Computed values

[GGA-PBEsol] Hf5IrGa2 (Fmmm), neutral Ir vacancy, 32-atom cell, from the pure elements: formation energy E_f = 4.0 eV
[GGA-PBEsol] KVS2O8 (R-3, #148), neutral interstitial vanadium, 36-atom supercell, elemental reference states: formation energy E_f = 2.3 eV
[rev-vdW-DF2] ordered NbW0.5Mo0.5 (P4/mmm, #123), neutral Nb on the W site (Nb_W), 32-atom supercell, elemental reference states (remark: doubtful: it includes the strain energy of another functional's geometry): formation energy E_f = 0.0 eV
[PET-OMat-S (machine-learned potential)] PtSSe (P-3m1), neutral Pt vacancy, 24-atom cell, from the pure elements (remark: doubtful: it includes the strain energy of another functional's geometry): formation energy E_f = 3.2 eV
[HSE] La3Ir4P4 (Immm, #71), neutral interstitial La (La_i), 33-atom supercell, elemental reference states (remark: doubtful: it includes the strain energy of another functional's geometry): formation energy E_f = 4.3 eV
[LDA] AlBN2 (P-4m2, #115), neutral interstitial B (B_i), 32-atom supercell, elemental reference states (remark: doubtful: it includes the strain energy of another functional's geometry): formation energy E_f = 6.4 eV
[WC] Y2Se3 (C2/m), neutral Y vacancy (site 1 of 3), 30-atom cell, Se-rich (remark: doubtful: it includes the strain energy of another functional's geometry): formation energy E_f = 3.3 eV
[r2SCAN+rVV10] PbCdSTe (Pmm2, #25), neutral Cd on the Te site (Cd_Te) (next to 2 Cd and 4 Pb), 32-atom supercell, elemental reference states: formation energy E_f = 1.6 eV